{"formula": "bare W(110)", "case": "HfCl4 adsorbed on a full inhibitor layer of trichloro(propyl)silane (bound by Si(nPr)Cl3 → SiC3H7* + 3 Cl*; 1.3 per nm²), 1.48 nm² cell", "xc": "transition-state theory on r2SCAN+rVV10", "remark": "not checked against measurements; with estimated vibrations", "activation energy of non-dissociative desorption at 250 °C (Arrhenius) [eV]": 0.99, "log10 of the desorption prefactor of the molecularly adsorbed species in s⁻¹ at 250 °C": 18.3, "log10 of the first-order rate constant for molecular desorption in s⁻¹ at 150 °C": 6.5, "log10 of the first-order rate constant for molecular desorption in s⁻¹ at 250 °C": 8.8, "log10 of the first-order rate constant for molecular desorption in s⁻¹ at 350 °C": 10.3}
{"formula": "heavily arsenic-doped Si₃Ge (P-4m2) with 4.17% silicon-site substitution (1.5×10²¹ cm⁻³)", "case": "ordered alloy, periodic array of neutral dopants, site beside 2 Si and 2 Ge, at the undoped r2SCAN lattice, site symmetry mm2, no spin-orbit coupling", "xc": "TASK on r2SCAN geometries", "remark": "the same calculation in HSE06 missed its lab check; another form is close in energy, and other methods may prefer it", "c-axis optical effective mass of the undoped host at the same electron density in the rigid-band approximation [m_0]": 0.487, "optical effective mass normal to c of the undoped host at the same electron density in the rigid-band approximation [m_0]": 0.438}
{"formula": "the gas-phase dissociative ionization e⁻ + SbF2Br → SbF2⁺ + Br + 2 e⁻", "xc": "ωB97M-V//ωB97X-D3(BJ)", "remark": "not checked against measurements", "thermochemical threshold at 0 K [eV]": 11.58}
{"formula": "the second transition state in the aqueous oxidation of the Ge-Si bond of Ge(SiH3)(OH)2-SiH3 (a cluster model of SiGe) by H2O2 with HF", "case": "3 further explicit waters, etchant at 1 mol/L, its parts already together, multistep oxidation; at this point: Si-F forms and Ge-F breaks", "xc": "B3LYP-D4/C-PCM", "internuclear distance of the scissile Ge–Si bond to the leaving group [angstrom]": 2.382, "absolute value of the imaginary frequency [1/cm]": 91}
{"formula": "clean TiN(100) surface", "case": "ordered monolayer of the amine C6H7N (R-NH2 → RNH2*, R = phenyl), grafting density 3.2 molecules/nm², 2 per simulation cell", "xc": "optB88-vdW on rev-vdW-DF2 geometries", "remark": "not checked against measurements", "average reaction energy per adsorbate (uncoated surface and gas as reference, negative = favourable) [eV]": -1.37}
{"formula": "diamond cubic elemental silicon", "sg": "Fd-3m", "case": "silver on a lattice site (AgSi), charge 0, spin 1/2, about Cs symmetry, nucleus: Si with 3 Si at 2.33 to 2.35 Å and 1 Ag at 2.47 Å, with the most spin, mean of 2 alike", "xc": "r2SCAN on HSE06 geometries", "remark": "not the lowest state that a search found; not HSE06's ground state; may be spin-contaminated; sensitive to the k-mesh", "∫(ρ↑ − ρ↓) dV over the atom's Voronoi cell [electrons]": 0.236}
{"formula": "reaction Al(Me-amd)* → Al* + Me-amd* on Al-terminated θ-CuAl2(001) precovered with 10.9 Al per nm²", "case": "1.46 nm² cell, Me-amd: N,N'-dimethylacetamidinate", "xc": "optB88-vdW//rev-vdW-DF2", "remark": "the same calculation in rev-vdW-DF2 missed its lab check on clean surfaces' barriers; the surface itself rearranges; the saddle has no imaginary mode on a rigid slab", "reaction barrier measured from the adsorbed reactant [eV]": 0.61}
{"formula": "zinc-blende cadmium monosulfide", "sg": "F-43m", "case": "substitutional magnesium impurity at the cadmium site (MgCd)", "xc": "r2SCAN with HSE06 band edges", "only stable charge state q [e]": 0.00}
{"formula": "tungsten silicide", "sg": "I4/mmm", "case": "vacancy-mediated migration of aluminum, substitutional on the Si site, paired with V_Si", "xc": "optB86b-vdW on r2SCAN geometries", "remark": "not checked against measurements; may not be converged with the cell's size", "solute–vacancy binding enthalpy at 0 K (positive when the pair is bound) [eV]": -0.18}
{"formula": "an adatom of Na on free-standing monolayer 1T-PtSe2", "xc": "HSE06", "remark": "depends on the cell's size; not checked against measurements", "binding energy of the free neutral atom to the sheet (positive if bound) [eV]": 1.48}
{"formula": "gas-phase ion-pair formation e⁻ + AlMe(OAc) → Al(OAc)⁺ + CH3⁻ + e⁻", "xc": "ωB97M-V//ωB97X-D3(BJ)", "remark": "not checked against measurements", "thermochemical threshold at 0 K [eV]": 9.64}
{"formula": "Mo(110) (clean surface)", "case": "reaction Ru(tmm)(CO)3 → C7H5O3Ru* + H* (by C-H scission; Ru(tmm)(CO)3 = tricarbonyl(trimethylenemethane)ruthenium) at a full inhibitor layer of butylphosphonic acid (bound by BuPO3H2 → PC4H10O3* + ½ H2; 5.9 per nm²), less one molecule per cell,, surface cell area 1.54 nm², p = 10 Pa", "xc": "transition-state theory on r2SCAN+rVV10", "remark": "not checked against measurements; from a constrained structure, not a true saddle; the inhibitors move aside, over an unknown barrier; the reference layer relaxed to a lower form; with estimated vibrations", "log10 of the forward prefactor in s⁻¹ at 250 °C, with the adsorbed state as the initial state": 10.6, "log10 k_fwd (k_fwd in s⁻¹, adsorbed reactant) at 250 °C": -40.8}
{"formula": "wurtzite beryllium monoxide", "case": "hydrogen at an interstitial site (Hᵢ), charge -1, C3v symmetry, local vibrational mode: the highest of 2, 2-fold degenerate", "xc": "r2SCAN", "change in harmonic wavenumber upon deuteration at the defect's H site [1/cm]": -580.6, "harmonic isotopic frequency ratio ω_H/ωD (D substituted for the H atom of the defect)": 1.390}
{"formula": "hexagonal lanthanum sesquioxide", "case": "substitutional manganese impurity at the lanthanum site (MnLa), M_tot = 2 μ_B at q = +2, M_tot = 3 μ_B at q = +1", "xc": "r2SCAN", "remark": "one charge is never the lowest (negative U); from an extrapolated curve; such barriers missed their lab check, and real ones can be far lower", "classical thermal barrier for electron capture from the 1D configuration-coordinate model, starting charge state +2 [eV]": 0.50}
{"formula": "AlIr", "sg": "Pm-3m", "case": "free-standing (110) nanofilm (thickness 0.64 nm), [1-10] transport, 3 ML slab, 300 K", "xc": "RPBE on rescaled r2SCAN geometries", "remark": "not checked against measurements", "ballistic Landauer conductance per unit width at μ − EF = -0.2 eV [G₀/nm]": 7.22, "ballistic Landauer conductance per unit width at μ − EF = -0.1 eV [G₀/nm]": 7.22, "ballistic Landauer conductance per unit width at μ − EF = +0.1 eV [G₀/nm]": 6.76, "ballistic Landauer conductance per unit width at μ − EF = +0.2 eV [G₀/nm]": 6.87}
{"formula": "rutile TiO₂ with 2 Al_Ti and 1 V_O per 16-f.u. cell", "case": "lowest arrangement found, (101) film strained 50% of the way to the lattice of SnO2, space group P1, the ideal rutile cell's axes, single domain at 0 K and fixed strain", "xc": "LDA", "remark": "the same calculation in r2SCAN+rVV10 missed its lab check; the rutile cell can't hold a distortion that may lower it; for one orientation of the dopants; seems to include a switch that may be irreversible; the cell is polar, so this may be a frozen ferroelectric's response; undoped rutile TiO2 comes out much too soft", "out-of-plane differential permittivity averaged over fields from −1 to +1 MV/cm": 208, "induced polarization along the film normal at E = 1 MV/cm (stiffer bias polarity) [μC/cm2]": 8.95, "volumetric energy storage density (ESD) at 1 MV/cm across the film thickness in the stiffer bias polarity [J/cm³]": 4.09}
{"formula": "Ir(111)-(2×2) with 0.25 ML of O in fcc sites", "case": "Si atom (in SiH; bonded to H, and to O and 3 Ir of the surface; one of 2 alike) of reacted Si2H6 (split into HOSi (with O from the slab, on Ir), 4 × H (on Ir) and SiH (on Ir and O)), coverage = 0.98/nm2", "xc": "PBEsol ΔSCF on r2SCAN+rVV10 geometries", "remark": "its lab check passed, but had no case like this; other products may be lower", "Si 2p3/2 binding energy (referenced to the Fermi level, calibrated to one measured line) [eV]": 100.60}
{"formula": "amorphous InGaZnO4", "case": "In atom (neighbours O at 2.02, 2.08, 2.10, 2.10 and 2.36 Å; nearest metal Ga at 3.20 Å; 3.57 Å from the defect) at interstitial H (charge 0; as H on metal; nearest metals Zn at 1.7 Å, Zn at 1.7 Å, Ga at 3.1 Å, Ga at 3.2 Å and Zn at 3.4 Å)", "xc": "HSE06 on r2SCAN geometries", "remark": "a learned potential made the glass; the structure isn't a minimum in HSE06; this method's Ga and In couplings were 30 to 70% too small in two measured radicals; the isotropic part lacks core polarization; this form is never the stable one in HSE06", "Fermi contact term for ¹¹⁵In [MHz]": -19.7, "principal ¹¹⁵In hyperfine coupling constant of least magnitude [MHz]": -19.4, "middle eigenvalue of the In-115 hyperfine matrix (ordered by magnitude) [MHz]": -19.4, "¹¹⁵In HFCC (largest-magnitude principal component) [MHz]": -20.4}
{"formula": "amorphous indium-zinc oxide (5:1 In:Zn)", "case": "In atom (bonded to 6 O; 3.28 Å from the defect) at interstitial H (charge -1; as H on metal; nearest metals In at 1.8 Å, In at 2.6 Å, In at 2.7 Å, In at 3.0 Å and In at 3.1 Å)", "xc": "LAK on r2SCAN geometries", "remark": "such values missed their lab check, which had only other elements; a learned potential made the glass; usually not the lowest form at this charge", "nuclear quadrupole interaction constant C_Q(¹¹⁵In) [MHz]": 338}
{"formula": "non-polar orthorhombic HfO₂ (space group Pbcn)", "case": "+1% biaxial strain relative to the polar phase's (001) plane, lowest-energy orientation for this phase", "xc": "r2SCAN+rVV10", "remark": "not checked against measurements", "ΔE relative to the polar Pca2_1 film [meV per formula unit]": 103.7}
{"formula": "α-cristobalite SiO2(101) with 4.9 single silanols per nm²", "case": "reaction O-SiMe3* + ZnEt2 → O-ZnEt* + SiMe3Et (inhibitor's displacement; following O-H* + SiMe3(NMe2) → O-SiMe3* + HNMe2; the grafted Si is bonded to one O of the surface), 1.63 nm² cell", "xc": "HSE06-D3(BJ)//r2SCAN+rVV10", "remark": "not checked against measurements", "ΔE_ads before reaction (negative if bound) [eV]": -0.76, "energy change on going from the separated reactants to the separated products [eV]": 0.14, "product-complex energy relative to the separated reactants (products adsorbed, not yet desorbed) [eV]": -0.48, "desorption energy E_des (gaseous product) [eV]": 0.62}
{"formula": "the reaction SiIOC(CH3)(CHC(CH3)(O))* → acac* + SiI* on Ru/Si-terminated CsCl-type RuSi(110)", "case": "acac: acetylacetonate", "xc": "rev-vdW-DF2", "remark": "this method missed its lab check", "reaction barrier measured from the adsorbed reactant [eV]": 0.54}
{"formula": "MoF₆ adsorbed on the clean p(2×2) Si₀.₅Ge₀.₅(100) surface with buckled dimers", "case": "0.82 intact molecules per nm²", "xc": "r2SCAN+rVV10", "remark": "partly dissociated, with a bond stretched by over 18%; the gap nearly closes, so it's sensitive to the cell and method; one random arrangement of the alloy", "shortest bond from adsorbate F to surface Ge [angstrom]": 1.84, "shortest bond from adsorbate F to surface Si [angstrom]": 1.68, "largest-magnitude change in Mo-F bond length on adsorption (signed) [angstrom]": 0.464}
{"formula": "gas-phase dissociative ionization e⁻ + TiCl3(NEt2) → TiCl2(NEt2)⁺ (rearranged) + Cl + 2 e⁻", "xc": "ωB97M-V//ωB97X-D3(BJ)", "remark": "not checked against measurements", "thermochemical threshold at 0 K [eV]": 11.43}